First-principles data

We ran HISS on F on O's site in amorphous In-Ga-Zn oxide (In:Ga:Zn = 5:1:6) (mean over sites) (remark: a learned potential made the glass; not checked against measurements; the sites that gave a value needn't be typical) and found that its O vacancy filling energy relative to ½F$_{2}$ (q = +2 empty, q = +1 filled, E$_{F}$ at the CBM, negative if exothermic) is -4.91 eV.
When nitrogen incorporated in place of oxygen in an amorphous Ga-Zn-O network (Ga-to-Zn ratio of 1 to 1) (O site, first coordination shell in the undefected structure: 2 Ga (1.80, 1.83 Å) + 1 Zn (1.95 Å)) is calculated with HSE06 (relaxed in HSE06) (remark: a learned potential made the glass; not checked against measurements, and a related check on crystals missed; one site in one model), the O vacancy filling energy relative to ½N$_{2}$ (q = 0 empty, q = -1 filled, E$_{F}$ at the CBM, negative if exothermic) is 0.30 eV and the O vacancy filling energy relative to ½N$_{2}$ (q = +2 empty, q = -1 filled, E$_{F}$ at the CBM, negative if exothermic) is -1.13 eV.
When nitrogen incorporated in place of oxygen in an amorphous In-Ga-O network (In-to-Ga ratio of 3 to 1) (averaged across sites) is calculated with HISS (remark: a learned potential made the glass; not checked against measurements, and a related check on crystals missed; the sites that gave a value needn't be typical), the O vacancy filling energy relative to ½N$_{2}$ (q = 0 empty, q = -1 filled, E$_{F}$ at the CBM, negative if exothermic) is -0.22 eV.
We ran r²SCAN on F on O's site in amorphous InGaZnO4 of low density (5.53 g/cm³) (at an O site originally bonded to Ga at 1.83 Å, Zn at 1.98 Å, In at 2.16 Å, Zn at 2.49 Å) (remark: a learned potential made the glass; not checked against measurements; one site in one model) and found that its O vacancy filling energy relative to ½F$_{2}$ (q = 0 empty, q = +1 filled, E$_{F}$ at the CBM, negative if exothermic) is -4.70 eV and its O vacancy filling energy relative to ½F$_{2}$ (q = +2 empty, q = +1 filled, E$_{F}$ at the CBM, negative if exothermic) is -5.30 eV.